DFT results

gas-phase abstraction SiH(N(CH3)2)3 + Cl → Si(N(CH3)2)3 + HCl
functional: ωB97X-D3(BJ)
length of the reacting Si–H bond in the first reactant: 1.49 angstrom
Si-H Mayer BO (reacting bond, reactant 1): 0.97
Hirshfeld charge q_Si in reactant 1: 0.41 e

the second transition state in the aqueous oxidation of the Si-H bond of SiH2(CH3)-H (a cluster model of hydrogen-rich SiC or SiCO) by HO2⁻, 3 further explicit waters, etchant at 1 mol/L, multistep oxidation; at this point: H-O forms, Si-H breaks, O-O breaks and H transfer
functional: B3LYP-D4/C-PCM
d(Si–H) for the bond to the leaving group: 1.628 angstrom
abs(ν_imag): 652 1/cm

transition structure for the gas-phase insertion reaction between SiH2I2 and SiHCl to give SiH2ClSiHI2, singlet path
functional: ωB97X-D3(BJ)
interatomic distance R(Si-H) of the cleaving bond: 1.62 angstrom
bond order (Mayer) of the Si–H bond undergoing cleavage: 0.53
forming-bond distance r(Si–Si): 2.43 angstrom
MBO of the forming Si–Si bond: 0.66
r(Si–H) for the bond being formed: 1.79 angstrom
BO_Mayer(Si–H) of the forming bond: 0.40

second transition state in the aqueous cleavage of the Si-H bond of SiF3-H by F⁻ with NH4⁺, 3 further explicit waters, etchant at 1 mol/L, its parts already together, associative path; at this point: Si-O forms
functional: B3LYP-D4/C-PCM
d(Si–H) for the bond to the leaving group: 1.472 angstrom
abs(ν_imag): 76 1/cm
bond-forming Si–O distance: 2.864 angstrom
angle between the incoming and leaving groups at the reaction center: 71 °